- Ca5 In4 Mg4 (space group I4/m): r2SCAN mean Bader basin volume V_Bader of Ca 18.5 Å^3, mean Bader basin volume V_Bader of Mg 12.4 Å^3, mean Bader basin volume V_Bader of In 57.9 Å^3
- Cu3InO6 (space group Cmmm): r2SCAN mean Bader basin volume V_Bader of Cu 8.7 Å^3, mean Bader basin volume V_Bader of In 11.2 Å^3, mean Bader basin volume V_Bader of O 11.1 Å^3
- Ge1 Ni8 Sn2 (space group Immm): r2SCAN mean Bader basin volume V_Bader of Ni 12.1 Å^3, mean Bader basin volume V_Bader of Sn 15.7 Å^3, mean Bader basin volume V_Bader of Ge 13.1 Å^3
- Hf1 Mg2 Zr1 (space group P4mm): r2SCAN mean Bader basin volume V_Bader of Mg 17.2 Å^3, mean Bader basin volume V_Bader of Hf 31.6 Å^3, mean Bader basin volume V_Bader of Zr 25.0 Å^3
- As12 Rh4 Sr1 (space group Im3̄): r2SCAN mean Bader basin volume V_Bader of Sr 17.7 Å^3, mean Bader basin volume V_Bader of Rh 17.0 Å^3, mean Bader basin volume V_Bader of As 19.4 Å^3
- La2Au5Si3 (space group Ibam): r2SCAN mean Bader basin volume V_Bader of La 21.6 Å^3, mean Bader basin volume V_Bader of Au 23.1 Å^3, mean Bader basin volume V_Bader of Si 14.9 Å^3
- Cr1 Ga3 Ge2 Y3 (space group P6̄2m): r2SCAN mean Bader basin volume V_Bader of Y 16.1 Å^3, mean Bader basin volume V_Bader of Cr 16.2 Å^3, mean Bader basin volume V_Bader of Ga 20.8 Å^3, mean Bader basin volume V_Bader of Ge 26.3 Å^3
- Ga1 Ni6 Y12 (space group Im3̄): r2SCAN mean Bader basin volume V_Bader of Y 20.1 Å^3, mean Bader basin volume V_Bader of Ni 25.7 Å^3, mean Bader basin volume V_Bader of Ga 43.1 Å^3
- CuAuSe4 (space group P21/m): r2SCAN mean Bader basin volume V_Bader of Cu 14.6 Å^3, mean Bader basin volume V_Bader of Au 22.4 Å^3, mean Bader basin volume V_Bader of Se 24.7 Å^3
- Mg2AuGe (space group P4/mmm): r2SCAN mean Bader basin volume V_Bader of Mg 6.0 Å^3, mean Bader basin volume V_Bader of Au 30.6 Å^3, mean Bader basin volume V_Bader of Ge 30.3 Å^3
- Ca2 Co1 Fe7 O24 Sr6 (space group Cmm2): r2SCAN+U mean Bader basin volume V_Bader of Sr 15.0 Å^3, mean Bader basin volume V_Bader of Ca 12.0 Å^3, mean Bader basin volume V_Bader of Co 6.8 Å^3, mean Bader basin volume V_Bader of Fe 6.6 Å^3, mean Bader basin volume V_Bader of O 11.8 Å^3
- Ag1 S8 V4 (space group C2/m): r2SCAN mean Bader basin volume V_Bader of Ag 18.4 Å^3, mean Bader basin volume V_Bader of V 8.9 Å^3, mean Bader basin volume V_Bader of S 24.1 Å^3
- Na2 O7 Si2 Zn2 (space group Ama2): r2SCAN mean Bader basin volume V_Bader of Na 8.6 Å^3, mean Bader basin volume V_Bader of Zn 11.2 Å^3, mean Bader basin volume V_Bader of Si 2.8 Å^3, mean Bader basin volume V_Bader of O 16.4 Å^3
- La1 N4 Nb2 Ni1 (space group Cmcm): r2SCAN mean Bader basin volume V_Bader of La 16.7 Å^3, mean Bader basin volume V_Bader of Ni 9.3 Å^3, mean Bader basin volume V_Bader of Nb 10.8 Å^3, mean Bader basin volume V_Bader of N 11.6 Å^3
- Ba4 Ir3 O12 Zn1 (space group R3̄m): r2SCAN mean Bader basin volume V_Bader of Ba 22.2 Å^3, mean Bader basin volume V_Bader of Zn 8.3 Å^3, mean Bader basin volume V_Bader of Ir 11.2 Å^3, mean Bader basin volume V_Bader of O 12.3 Å^3
- O8 Sb3 Ta1 (space group Pc): r2SCAN mean Bader basin volume V_Bader of Ta 9.0 Å^3, mean Bader basin volume V_Bader of Sb 15.1 Å^3, mean Bader basin volume V_Bader of O 13.2 Å^3
- C₁₃H₂₁NaO₄ (space group P1): r2SCAN+rVV10 mean Bader basin volume V_Bader of Na 8.4 Å^3, mean Bader basin volume V_Bader of H 6.1 Å^3, mean Bader basin volume V_Bader of C 9.5 Å^3, mean Bader basin volume V_Bader of O 17.4 Å^3
- ABW-type LiZnPO₄·H₂O: r2SCAN mean Bader basin volume V_Bader of Li 3.0 Å^3, mean Bader basin volume V_Bader of Zn 10.8 Å^3, mean Bader basin volume V_Bader of H 2.3 Å^3, mean Bader basin volume V_Bader of P 2.8 Å^3, mean Bader basin volume V_Bader of O 17.1 Å^3
- K2CaSn2S4 (space group C2/m): r2SCAN+rVV10 mean Bader basin volume V_Bader of K 22.1 Å^3, mean Bader basin volume V_Bader of Ca 13.1 Å^3, mean Bader basin volume V_Bader of Sn 26.6 Å^3, mean Bader basin volume V_Bader of S 35.8 Å^3
- TaFe2B2 (space group P21/m): r2SCAN mean Bader basin volume V_Bader of Ta 12.2 Å^3, mean Bader basin volume V_Bader of Fe 10.1 Å^3, mean Bader basin volume V_Bader of B 8.6 Å^3
- Ga8 Mg2 Pd1 (space group P4/mmm): r2SCAN mean Bader basin volume V_Bader of Mg 6.2 Å^3, mean Bader basin volume V_Bader of Pd 19.6 Å^3, mean Bader basin volume V_Bader of Ga 20.2 Å^3
- Br5 K2 Li1 Pb1 (space group Cmc2₁): r2SCAN+rVV10 mean Bader basin volume V_Bader of K 21.7 Å^3, mean Bader basin volume V_Bader of Li 3.9 Å^3, mean Bader basin volume V_Bader of Pb 25.3 Å^3, mean Bader basin volume V_Bader of Br 41.5 Å^3
- Li2 Si1 (space group R3̄m): r2SCAN mean Bader basin volume V_Bader of Li 3.9 Å^3, mean Bader basin volume V_Bader of Si 42.6 Å^3
- Ag1 Hf4 Si4 (space group C2/m): r2SCAN mean Bader basin volume V_Bader of Hf 14.8 Å^3, mean Bader basin volume V_Bader of Ag 18.5 Å^3, mean Bader basin volume V_Bader of Si 18.9 Å^3
- Ag1 Ga1 La1 (space group Imm2): r2SCAN mean Bader basin volume V_Bader of La 23.4 Å^3, mean Bader basin volume V_Bader of Ag 24.7 Å^3, mean Bader basin volume V_Bader of Ga 22.6 Å^3
- Au8In3Ge2 (space group C2/m): r2SCAN mean Bader basin volume V_Bader of Au 22.5 Å^3, mean Bader basin volume V_Bader of In 18.4 Å^3, mean Bader basin volume V_Bader of Ge 16.0 Å^3
- Cs4 I7 La1 (space group C2/m): r2SCAN+rVV10 mean Bader basin volume V_Bader of Cs 41.5 Å^3, mean Bader basin volume V_Bader of La 22.6 Å^3, mean Bader basin volume V_Bader of I 56.4 Å^3
- C₁₀H₁₅N₅O₄ (space group P2₁): r2SCAN+rVV10 mean Bader basin volume V_Bader of C 7.1 Å^3, mean Bader basin volume V_Bader of H 4.5 Å^3, mean Bader basin volume V_Bader of O 15.9 Å^3, mean Bader basin volume V_Bader of N 15.0 Å^3
- Ca1 In4 O8 Sr1 (space group R3m): r2SCAN mean Bader basin volume V_Bader of Sr 18.3 Å^3, mean Bader basin volume V_Bader of Ca 11.3 Å^3, mean Bader basin volume V_Bader of In 13.3 Å^3, mean Bader basin volume V_Bader of O 15.3 Å^3
- Ac1 Na1 O6 Ti2 (space group Imm2): r2SCAN mean Bader basin volume V_Bader of Na 8.5 Å^3, mean Bader basin volume V_Bader of Ac 19.5 Å^3, mean Bader basin volume V_Bader of Ti 6.7 Å^3, mean Bader basin volume V_Bader of O 13.0 Å^3
- Nb1 Ni2 S3 (space group P2₁/m): r2SCAN+rVV10 mean Bader basin volume V_Bader of Ni 11.2 Å^3, mean Bader basin volume V_Bader of Nb 12.4 Å^3, mean Bader basin volume V_Bader of S 22.4 Å^3
- As3 Ca2 Ni4 Rh1 (space group P4̄m2): r2SCAN mean Bader basin volume V_Bader of Ca 12.7 Å^3, mean Bader basin volume V_Bader of Ni 13.7 Å^3, mean Bader basin volume V_Bader of Rh 18.8 Å^3, mean Bader basin volume V_Bader of As 20.1 Å^3